First-principles data

EuSbO4 in P21/c was studied in r2SCAN, where its elastic stiffness C44 equals 95.9 GPa, its elastic stiffness C55 equals 61.7 GPa, its elastic stiffness C66 equals 30.8 GPa, its elastic stiffness C15 equals 16.1 GPa, its elastic stiffness C25 equals 15.2 GPa and its elastic stiffness C35 equals -0.3 GPa.

Within r2SCAN+rVV10 shifted to the HSE06 gap, monoclinic potassium hexabromotellurate is found to have a direct optical absorption onset E_onset at 1 μm⁻¹ of 3.02 eV, a calculated excess of the optical onset over the energy gap of 0.26 eV, a direct optical absorption onset E_onset at 10 μm⁻¹ of 3.15 eV, a coefficient of direct absorption for 589 nm light of 0.00 per μm and an ideal solar cell efficiency η (thickness L = 0.5 μm, direct absorption) of 3.8 %.

Within r2SCAN, CrNi6Rh2 in C2/m is found to have a saturation magnetization of 0.29 T and a spin polarization at the Fermi level of -64 %.

Within r2SCAN, MoRh4Pt4 in P1 is found to have a Bader volume averaged over Mo sites of 12.1 Å3, a Bader volume averaged over Rh sites of 13.8 Å3 and a Bader volume averaged over Pt sites of 15.9 Å3.

Ni2PdPt8 in C2/m was studied in r2SCAN, where its V_zz(Ni) equals 4.45 ×10²¹ V/m², its η_Q(Ni) equals 0.35, its magnitude of the Ni quadrupole coupling constant equals 17.4 MHz, its max. NQR freq. (Ni) equals 8.90 MHz, its V_zz(Pd) equals 1.75 ×10²¹ V/m² and its η_Q(Pd) equals 0.53.

Sc6Al2CO in Fm-3m was studied in r2SCAN, where its lightness (L*) equals 78, its a* equals -2, its colour coordinate b* equals 1 and its C*_ab equals 2.

Ba6BiSb2At3 in C2/m was studied in r2SCAN+rVV10, where its 5p-projected electron count per Ba site in the occupied bands equals 6.0, its mean energy of the filled barium 5p states measured from the valence band edge equals -13.40 eV, its 6s-projected electron count per Bi site in the occupied bands equals 1.8, its mean energy of the filled bismuth 6s states measured from the valence band edge equals -8.96 eV, its 6p-projected electron count per Bi site in the occupied bands equals 5.0 and its mean energy of the filled bismuth 6p states measured from the valence band edge equals -0.43 eV.

Sc4NiBi2 in I4/mcm was studied in r2SCAN, where its Fermi-level DOS projected onto Sc 3d orbitals (per eV per Sc atom) equals 0.25, its Fermi-level DOS projected onto Ni 3d orbitals (per eV per Ni atom) equals 0.019, its Fermi-level DOS projected onto Bi 6s orbitals (per eV per Bi atom) equals 0.001 and its Fermi-level DOS projected onto Bi 6p orbitals (per eV per Bi atom) equals 0.014.

MgIn2Ge in P4/mmm was studied in r2SCAN, where its real dielectric function ε_1(633 nm) equals -29 and its ε″(633 nm) equals 23.

C26H20N2O8 in P-1 was studied in HSE06, where its calculated energy gap equals 3.69 eV.

Ba6As2N in P21/c was studied in r2SCAN+rVV10, where its magnitude of the N quadrupole coupling constant equals 0.549 MHz and its max. NQR freq. (N) equals 0.543 MHz.

Within r2SCAN+U+rVV10, KTi2Br7 in P21/m is found to have a formation energy of -1.54 eV/atom.